K2AgVS4 (space group C2/c), no spin / r2SCAN+rVV10 / energy of formation: -1.11 eV/atom
Pb3Bi2Si3O12 (space group P6_3/m, no. 176) / r2SCAN meta-GGA / energy of formation: -2.10 eV/atom
LiFe2O3 (space group P2, no. 3) / r2SCAN+U+rVV10 / energy of formation: -1.73 eV/atom
Rb2Pt2CrS4 (space group Fmmm, no. 69) / r2SCAN+rVV10 / energy of formation: -0.93 eV/atom
LiZrNiAl (space group F-43m, no. 216) / GGA-PBE / energy of formation: -0.51 eV/atom
MgZr(BO3)2 (space group R-3) / HSE06 hybrid DFT / energy of formation: -2.92 eV/atom
Cr3BO6 (space group Pnma, no. 62) / r2SCAN+U / energy of formation: -2.44 eV/atom
Tl2PbBr6 (space group Fm-3m, no. 225) / HSEsol / energy of formation: -0.67 eV/atom
K2ThO3 (space group C2/c, no. 15) / GGA-PBE / energy of formation: -2.52 eV/atom
Pr2MgPtO6 (space group P2_1/c, no. 14) / r2SCAN meta-GGA / energy of formation: -2.69 eV/atom
Sr2Mn2O5 (space group Cmcm, no. 63) / r2SCAN+U / energy of formation: -2.49 eV/atom
Fe2HfO4 (space group I41/a) / r2SCAN meta-GGA / energy of formation: -2.27 eV/atom